Computed values

compound; symmetry; system; method; remark; κ_lat(200 K) [W/m-K]; κ_lat(400 K) [W/m-K]; κ_lat(600 K) [W/m-K]
gallium monoarsenide; -; hydrogen incorporated on the arsenic sublattice, q = -2, H relaxed off-site to a vacancy–interstitial-like geometry, no electron–phonon scattering, defect density 1e20 cm⁻³; r²SCAN + T-matrix and Boltzmann transport; "this method missed its lab check on dopants that give free carriers; the defect's scattering is probably a little low; may not be converged in the phonon mesh; rough, as an atom is too loosely held to be harmonic"; 12.5; 9.13; 7.28
rutile tin(IV) oxide; P4₂/mnm; nickel incorporated on the tin sublattice, defect charge q = 0, n_def = 1 × 10^20 cm^-3, orientation-averaged; PBEsol (partly with r²SCAN force constants) + T-matrix and Boltzmann transport; the same calculation in r2SCAN missed its lab check; 48.0; 23.3; 15.3
β-carborundum; -; interstitial titanium atom, net charge +4 per defect, number density 1 x 10^20/cm^3, scattering by free charge carriers excluded; PBEsol (partly with r²SCAN force constants) + T-matrix and Boltzmann transport; "the same calculation in r2SCAN missed its lab check on dopants that give free carriers; the defect's scattering is probably a little low; may not be converged in the phonon mesh; from a small supercell, whose images affect the defect strongly"; 317; 160; 112
zinc-blende GeSi; -; interstitial aluminum atom, ordered cell, defect charge +1, defect density 1e20 cm⁻³, scattering by free carriers not included; PBEsol (partly with r²SCAN force constants) + T-matrix and Boltzmann transport; "the same calculation in r2SCAN missed its lab check on dopants that give free carriers; from a small supercell, whose images affect the defect strongly; the real, disordered material conducts heat much less well"; 89.7; 48.2; 33.8